Computed values

Q: What does PBEsol give for Ta7YO19 (P-6c2) ((0001) plane strained biaxially by +1%)?
A: The static k value is 42.2.

Task: estimate the WC result for α-GaAgO2 (R-3m).
Answer: conduction-band effective mass 0.31 mₑ

Q: What does PBEsol+DMFT give for In3Rh4Sc (R-3m) (+4.5% shear deformation between [1-100] and [0001])?
A: The largest local d moment surviving at long times in the paramagnet is 0.084 μ_B, the largest equal-time local magnetic moment of any d shell is 1.153 μ_B and the m*/m_band is 1.112.

Q: What does r²SCAN+D3(BJ) give for SbSe (Imm2) ((010) plane strained biaxially by -1.5%)?
A: The density of states N(E) averaged over approximately EF ± 0.2 eV is 0.056 states/eV per atom, the ΔE vs. the undeformed cell is 5.006 meV atom⁻¹ and the direction-averaged in-plane stress σip (positive for tension) is -1.918 GPa.

Task: estimate the MACE-MPA-0 (machine-learned potential) result for GaCo3La2 (R-3m).
Answer: lowest zone-center optical phonon frequency (negative if imaginary) 19.14 1/cm

Q: What does r2SCAN give for AgCaSrN (Cmcm)?
A: The calculated band-gap energy is 0.00 eV.

Q: What does MACE-MPA-0 (machine-learned potential) give for Al5AgTi4 (P4/mmm)?
A: The lowest zone-center optical phonon frequency (negative if imaginary) is 54.24 1/cm.

Task: estimate the HSE06 result for Sn2Ni3Cu2 (Cm) (+4.5% shear deformation between [100] and [010]).
Answer: calculated band-gap energy 0.00 eV

Task: estimate the SevenNet-0 (machine-learned potential) result for Cr4W4Ta (I4/mmm).
Answer: lowest zone-center optical phonon frequency (negative if imaginary) 64.24 1/cm

Task: estimate the HSE06 result for Fe2Sr3O4Cl2 (I4/mmm).
Answer: ΔHf -2.25 eV per atom

Q: What does r2SCAN give for GaMnPdHf (F-43m)?
A: The density of states N(E) averaged over approximately EF ± 0.2 eV is 0.156 states/eV per atom, the Fermi velocity averaged over the Fermi surface is 2.906 10⁵ m/s, the Voigt–Reuss–Hill shear modulus is 79.54 GPa, the Hill Young's modulus EH is 207.4 GPa, the elastic stiffness constant C11 is 264.8 GPa and the elastic stiffness constant C12 is 131.7 GPa.

Task: estimate the MS-PBEl result for GaNi2Pt (I-4m2).
Answer: ΔHf -0.39 eV per atom

Q: What does SevenNet-0 (machine-learned potential) give for In2Y3N5 (Immm) (remark: without LO-TO splitting)?
A: The highest optical phonon frequency at Γ is 506 1/cm.

Task: estimate the PBE0 result for SrBa2Na3AsSb2 (Amm2).
Answer: calculated Eg^dir 2.054 eV

Task: estimate the HSE06 result for PtN2 (Pa-3) (-0.8% biaxial strain in the (001) plane).
Answer: calculated Eg^dir 2.980 eV, ΔE vs. the undeformed cell 3.500 meV atom⁻¹ and direction-averaged in-plane stress σip (positive for tension) -7.833 GPa

Q: What does PBEsol give for ZnLiRbTe2 (I-4m2) (remark: without LO-TO splitting)?
A: The highest optical phonon frequency at Γ is 342 1/cm.

Q: What does r2SCAN give for Cu2NiFe (I-4m2)?
A: The density of states N(E) averaged over approximately EF ± 0.2 eV is 0.639 states/eV per atom, the Fermi velocity averaged over the Fermi surface is 3.281 10⁵ m/s, the spin polarization around the Fermi energy is -56.36 %, the largest on-site spin moment is 3.210 μ_B and the orbital magnetic moment of the most magnetic element is 0.061 μ_B.

Task: estimate the TPSS result for PbCsBr3 (I4/mcm) (remark: doubtful: it includes the strain energy of another functional's geometry).
Answer: E − E(Pnma) -2.68 meV atom⁻¹

Task: estimate the r2SCAN result for CuTiB (P-3m1).
Answer: calculated band-gap energy 0.00 eV

Task: estimate the PBEsol result for Sn2Ge2C3 (R3m).
Answer: density of states N(E) averaged over approximately EF ± 0.4 eV 0.240 states/eV per atom

Task: estimate the HSE06 result for a 2D sheet of AsTeCl (remark: doubtful).
Answer: conduction band minimum below the vacuum level 3.56 eV

Q: What does PET-OMAD-S (machine-learned potential) give for InCdPS (R3m)?
A: The bulk modulus is 60 GPa.

Q: What does PBEsol give for AlHf4C3 (P6_3/mmc)?
A: The volume per atom is 14.4 A^3/atom.

Q: What does rSCAN give for In2B2NAs3 (Amm2) (remark: doubtful)?
A: The density of states N(E) averaged over approximately EF ± 0.2 eV is 0.361 states/eV per atom.

Task: estimate the r2SCAN result for BaZnO2 (P3121) (-1% uniaxial strain along [0001]).
Answer: conduction-band effective mass 0.39 mₑ

Q: What does PET-OMat-S (machine-learned potential) give for AlIrCo3Ti3 (C222_1)?
A: The Voigt–Reuss–Hill shear modulus is 86.57 GPa, the Hill Young's modulus EH is 220.8 GPa, the VRH Poisson's ratio is 0.275, the aggregate compressional wave velocity VP is 5.809 km s⁻¹, the aggregate shear-wave velocity VS is 3.236 km s⁻¹ and the Debye temperature ΘD from the average sound velocity is 450.0 K.

Task: estimate the PBEsol result for VHf2TiO8 (C222) ((100) plane strained biaxially by +2%).
Answer: volume per atom 12.6 A^3/atom

Q: What does PBEsol give for HfY2O5 (Cmcm) ((001) plane strained biaxially by +1.2%)?
A: The conduction-band effective mass is 0.52 mₑ.

Task: estimate the TASK result for B20 PtAl (P213) (-1.6% uniaxial strain along [001]).
Answer: density of states N(E) averaged over approximately EF ± 0.2 eV 0.165 states/eV per atom

Q: What does r2SCAN give for Pd3Ba2O5 (Cmmm)?
A: The ΔHf is -1.52 eV per atom.

Task: estimate the r²SCAN+rVV10 result for TiZrSe2Te2 (P-3m1).
Answer: volume per atom 26.8 A^3/atom

Q: What does HSE06 give for PtC2O4 (P2_1/c)?
A: The strong-absorption onset (α = 10 μm⁻¹) is 3.008 eV, the reflectance R at λ = 589 nm is 13.11 %, the index of refraction at 589 nm is 2.135, the extinction coefficient κ (λ = 589 nm) is 0.000, the index of refraction at 193 nm is 2.693 and the extinction coefficient κ (λ = 193 nm) is 0.991.